DFT results

formula  space group  theory  result
orthorhombic SrMgAl  Pnma, #62  r2SCAN meta-GGA  Bader partial charge averaged over Sr sites 1.28 e; Bader partial charge averaged over Mg sites 1.13 e; Bader partial charge averaged over Al sites -2.41 e
C9H13N5O3  P-1  r2SCAN+rVV10  Bader partial charge averaged over C sites 0.89 e; Bader partial charge averaged over H sites 0.18 e; Bader partial charge averaged over O sites -1.25 e; Bader partial charge averaged over N sites -1.31 e
monoclinic Nb2V4Si3C3  C2/c, #15  r2SCAN meta-GGA  Bader partial charge averaged over Nb sites 1.42 e; Bader partial charge averaged over V sites 1.23 e; Bader partial charge averaged over Si sites -0.82 e; Bader partial charge averaged over C sites -1.76 e
Zr6Al7  R-3m  r2SCAN meta-GGA  Bader partial charge averaged over Zr sites 0.74 e; Bader partial charge averaged over Al sites -0.63 e
m-Li2ZrO3  -  r2SCAN meta-GGA  Bader partial charge averaged over Li sites 0.90 e; Bader partial charge averaged over Zr sites 2.61 e; Bader partial charge averaged over O sites -1.47 e
tetragonal SrCaGa  I4mm, #107  r2SCAN meta-GGA  Bader partial charge averaged over Sr sites 1.11 e; Bader partial charge averaged over Ca sites 1.09 e; Bader partial charge averaged over Ga sites -2.19 e
tetragonal Ba2IrPt3Sn4  P-4m2, #115  r2SCAN meta-GGA  Bader partial charge averaged over Ba sites 1.31 e; Bader partial charge averaged over Ir sites -1.00 e; Bader partial charge averaged over Pt sites -1.23 e; Bader partial charge averaged over Sn sites 0.52 e
monoclinic Y2Hf4Al3N3  C2/c, #15  r2SCAN meta-GGA  Bader partial charge averaged over Y sites 1.61 e; Bader partial charge averaged over Hf sites 1.42 e; Bader partial charge averaged over Al sites -1.01 e; Bader partial charge averaged over N sites -1.96 e
hexagonal Hf3RuAl3Si2  P-62m, #189  r2SCAN meta-GGA  Bader partial charge averaged over Hf sites 1.43 e; Bader partial charge averaged over Ru sites -3.92 e; Bader partial charge averaged over Al sites 1.58 e; Bader partial charge averaged over Si sites -2.56 e
rhombohedral Zn3InAlO6  R3m, #160  r2SCAN meta-GGA  Bader partial charge averaged over Zn sites 1.30 e; Bader partial charge averaged over In sites 1.95 e; Bader partial charge averaged over Al sites 2.57 e; Bader partial charge averaged over O sites -1.41 e
cubic KNa3Pa4O12  Im-3, #204  r2SCAN meta-GGA  Bader partial charge averaged over K sites 0.84 e; Bader partial charge averaged over Na sites 0.89 e; Bader partial charge averaged over Pa sites 2.96 e; Bader partial charge averaged over O sites -1.28 e
cubic LiLaPdSn  F-43m, #216  r2SCAN meta-GGA  Bader partial charge averaged over Li sites 0.85 e; Bader partial charge averaged over La sites 1.31 e; Bader partial charge averaged over Pd sites -1.15 e; Bader partial charge averaged over Sn sites -1.01 e